Simulation summary

- Tb$_{2}$O$_{2}$Se (terbium oxyselenide) (P$\bar{3}$m1): DFT-r2SCAN electric field gradient V$_{zz}$ at O -1.84 ×10²¹ V/m², quadrupole asymmetry parameter for oxygen 0.00, O NQCC (absolute value) 1.14 MHz, highest zero-field quadrupole resonance frequency of the O nuclei 0.342 MHz, electric field gradient V$_{zz}$ at Se 6.01 ×10²¹ V/m², quadrupole asymmetry parameter for selenium 0.00
- V3OF5 (C2/m): r²SCAN+U electric field gradient V$_{zz}$ at O 2.69 ×10²¹ V/m², quadrupole asymmetry parameter for oxygen 0.18, O NQCC (absolute value) 1.67 MHz, highest zero-field quadrupole resonance frequency of the O nuclei 0.497 MHz
- CoRh6Pt2 (C2/m): DFT-r2SCAN electric field gradient V$_{zz}$ at Co 4.57 ×10²¹ V/m², quadrupole asymmetry parameter for cobalt 0.35, Co NQCC (absolute value) 46.5 MHz, highest zero-field quadrupole resonance frequency of the Co nuclei 9.83 MHz
- HfFe$_{3}$Zn$_{9}$ (C2/m): DFT-r2SCAN electric field gradient V$_{zz}$ at Hf 16.6 ×10²¹ V/m², quadrupole asymmetry parameter for hafnium 0.34, Hf NQCC (absolute value) 1356 MHz, highest zero-field quadrupole resonance frequency of the Hf nuclei 287 MHz